{"formula": "K₅NaIn₂NHS₅", "sg": "No. 1", "xc": "r²SCAN", "compression modulus [GPa]": 21}
{"formula": "CoRuAl₂", "sg": "No. 225", "xc": "r²SCAN", "compression modulus [GPa]": 185}
{"formula": "AgHg₂AlO₄", "sg": "No. 13", "xc": "PBEsol", "compression modulus [GPa]": 52}
{"formula": "Ni₂₀GaGe₂B₆", "sg": "No. 225", "xc": "r²SCAN", "compression modulus [GPa]": 239}